Computed values

| Formula | Case | Method | Remark | Result |
|---|---|---|---|---|
| gaseous Rh(Me-amd)(C2H4)2 | name: (N,N'-dimethylacetamidinato)bis(ethylene)rhodium | ωB97M-V//ωB97X-D3(BJ) | - | proportion of Rh 4d character in the extra electron's orbital in the optimised anion structure 65 %; proportion of N 2p character in the extra electron's orbital in the optimised anion structure 12 %; proportion of C 2p character in the extra electron's orbital in the optimised anion structure 9 %; proportion of Rh 5s character in the extra electron's orbital in the optimised anion structure 5 %; proportion of N 2s character in the extra electron's orbital in the optimised anion structure 4 %; root-mean-square orbital radius r_rms of the excess electron (relaxed anion) 1.6 angstrom |
| gaseous Rh(NH2)(chd) | name: amido(1,3-cyclohexadiene)rhodium | ωB97M-V//ωB97X-D3(BJ) | - | proportion of Rh 4d character in the extra electron's orbital in the optimised anion structure 50 %; proportion of C 2p character in the extra electron's orbital in the optimised anion structure 31 %; proportion of Rh 5s character in the extra electron's orbital in the optimised anion structure 7 %; excess-electron orbital weight outside the occupied free-atom shells (relaxed anion) 5 %; root-mean-square orbital radius r_rms of the excess electron (relaxed anion) 1.9 angstrom |
| gaseous RhF5 | name: rhodium pentafluoride | ωB97M-V//ωB97X-D3(BJ) | - | proportion of Rh 4d character in the extra electron's orbital in the optimised anion structure 59 %; proportion of F 2p character in the extra electron's orbital in the optimised anion structure 40 %; root-mean-square orbital radius r_rms of the excess electron (relaxed anion) 1.4 angstrom |
| gaseous RhBr3 | name: rhodium tribromide | ωB97M-V//ωB97X-D3(BJ) | a ground state's spin is unsure | proportion of Rh 4d character in the extra electron's orbital in the optimised anion structure 72 %; proportion of Br 4p character in the extra electron's orbital in the optimised anion structure 28 %; root-mean-square orbital radius r_rms of the excess electron (relaxed anion) 1.7 angstrom |
| gaseous RhCp(CO)(SMe2) | name: carbonyl(cyclopentadienyl)(dimethyl sulfide)rhodium | ωB97M-V//ωB97X-D3(BJ) | - | proportion of Rh 4d character in the extra electron's orbital in the optimised anion structure 47 %; proportion of C 2p character in the extra electron's orbital in the optimised anion structure 21 %; proportion of S 3p character in the extra electron's orbital in the optimised anion structure 10 %; proportion of Rh 5s character in the extra electron's orbital in the optimised anion structure 9 %; proportion of C 2s character in the extra electron's orbital in the optimised anion structure 5 %; root-mean-square orbital radius r_rms of the excess electron (relaxed anion) 2.1 angstrom |
| gaseous Rh(acac)(C4H6) | name: (acetylacetonato)(butadiene)rhodium | ωB97M-V//ωB97X-D3(BJ) | - | proportion of Rh 4d character in the extra electron's orbital in the optimised anion structure 49 %; proportion of C 2p character in the extra electron's orbital in the optimised anion structure 41 %; root-mean-square orbital radius r_rms of the excess electron (relaxed anion) 1.9 angstrom |